First-principles data

We ran PBEsol+D3(BJ) on AlCs2Br5 in #123 (remark: doubtful) and found that its mh* (harmonic average over directions) is 0.945 m_0. We ran r²SCAN0 on BiLaNa2TeS3 in #6 (-0.5% uniaxial strain along [001]) and found that its calculated band-gap energy is 3.25 eV. We ran r²SCAN0 on Ir3RbCs2S6 in #8 and found that its calculated band-gap energy is 3.32 eV. We ran r2SCAN meta-GGA on Pd2GaMg in #225 and found that its mean atomic volume is 14.9 Å3/atom. When lithium niobite (LiNbO2) (+1% biaxial strain in the (10-10) plane) is calculated with HISS (remark: without LO-TO splitting), the ω_max(Γ) is 750 1/cm. We ran sX-LDA on LiCuP2 in C2/m (on the lattice of LiAuP2) and found that its calculated band-gap energy is 0.33 eV. When ordered Ge0.125Si0.875 in #115 (+4.5% biaxial strain in the (001) plane, other dimensions held) is calculated with HSE06 hybrid DFT, the calculated band-gap energy is 0.77 eV. We ran r2SCAN meta-GGA on rock-salt gallium mononitride in #225 (+2% uniaxial strain along [001]) and found that its calculated band-gap energy is 0.94 eV. Experiment gives unstrained GaN (hexagonal) a band gap of 3.4 eV (298 K, direct, approximate). When sulfuryl azide fluoride in #9 (at 1.5 GPa) is calculated with HSE06+D3(BJ), the calculated smallest direct gap is 6.291 eV. We ran r2SCAN meta-GGA on CdRuBa2O6 in #12 (remark: doubtful: two programs disagree under PBEsol) and found that its average bond length from Ba to its 5 closest atoms is 2.842 Å. When CuCsC2 in #123 is calculated with HSE06 hybrid DFT, the calculated band-gap energy is 2.92 eV. We ran DFT (PBEsol) on Hf2NbNi6Ga3 in Immm and found that its formation energy is -0.52 eV/atom. When AlLiCs2Cl6 in #164 is calculated with r²SCAN-L, the mean atomic volume is 26.4 Å3/atom. When wurtzite beryllium telluride in #186 is calculated with r2SCAN meta-GGA, the E − EZB is 6.53 meV atom⁻¹. We ran r2SCAN meta-GGA on AlGa2ZnCa in #22 and found that its mean atomic volume is 19.1 Å3/atom. We ran mBEEF on InTi4SiN2 in #187 and found that its formation energy is -1.18 eV/atom.